Calculations on tetragonal Al4SnSiSe2 [I-4] with mBEEF yield an E_f of -0.32 eV per atom.

Calculations on trigonal TiZrS2Se2 [P-3m1] with r2SCAN+D3(BJ) yield an E_f of -1.56 eV per atom.

Calculations on triclinic PbBiAsO5 [P-1] with DFT-r2SCAN yield an E_f of -1.43 eV per atom.

Calculations on orthorhombic Ti5Fe [Cmmm] with PET-OMat-S (machine-learned potential) yield an E_f of -0.12 eV per atom.

Calculations on rhombohedral InYPo2 [R-3m] with PET-MAD-S 1.6 (machine-learned potential) yield an E_f of -0.88 eV per atom.

Calculations on rhombohedral Nb2Zr2CN3 [R-3m] with LAK yield an E_f of -1.25 eV per atom.

With SCAN+rVV10, we obtain for cubic MgScCuZn [P-43m] (remark: doubtful: it includes the strain energy of another functional's geometry) an E_f of -0.27 eV per atom.

With DFT (LDA), we obtain for PtZr2Se3Te2S [Cm] (remark: doubtful: it includes the strain energy of another functional's geometry) an E_f of -0.89 eV per atom.

Calculations on trigonal Ti3Al2Cu [P-3m1] with DFT-PBEsol yield an E_f of -0.23 eV per atom.

Calculations on trigonal Fe3Co4Ge2 [P-3m1] with DFT-r2SCAN (remark: doubtful: it includes the strain energy of another functional's geometry) yield an E_f of -0.16 eV per atom.

With PET-OMat-S (machine-learned potential), we obtain for orthorhombic VMo5 [Cmmm] an E_f of -0.07 eV per atom.

With SevenNet-l3i5 (machine-learned potential), we obtain for tetragonal Ba2Mg2Sb2O [I4/mmm] an E_f of -1.33 eV per atom.